Computed values

TiNb$_{2}$Sn(110) surface (space group F$\bar{4}$3m) (film 7.0 angstroms in thickness) was studied in r2SCAN meta-GGA, where its surface energy per unit area equals 1.8 J/m². Within HSE12s, Mg$_{3}$Zn$_{9}$Al$_{2}$(010) surface (space group Immm) (film 9.5 angstroms in thickness) (remark: doubtful: it includes the strain energy of another functional's geometry) is found to have a surface energy per unit area of 0.9 J/m². BaMg$_{2}$As$_{2}$(100) surface (space group I4/mmm) (film 17.2 angstroms in thickness) was studied in GGA-PBEsol, where its surface energy per unit area equals 1.0 J/m². Rh$_{7}$Pt$_{2}$(0001) surface (space group P$\bar{3}$1m) (film 6.6 angstroms in thickness) was studied in PET-MAD-S 1.6 (machine-learned potential), where its surface energy per unit area equals 2.4 J/m². Within r2SCAN meta-GGA, the (110) surface of Ir5CuAl4 (space group P4/mmm) (4.2 Å film) is found to have a surface energy per unit area of 2.4 J/m². Within r²SCAN+D3(BJ), the (100) surface of HfSi2C3 (space group Imm2) (6.4 Å film) is found to have a surface energy per unit area of 2.3 J/m². Sc$_{3}$NiAu$_{2}$(10$\bar{1}$0) surface (space group P$\bar{3}$m1) (film 8.0 angstroms in thickness) was studied in GGA-PBEsol, where its surface energy per unit area equals 1.4 J/m². MgTl$_{2}$Cl$_{4}$(110) surface (space group C2/m) (film 10.8 angstroms in thickness) was studied in vdW-DF-C09 (remark: doubtful: it includes the strain energy of another functional's geometry), where its surface energy per unit area equals 0.4 J/m².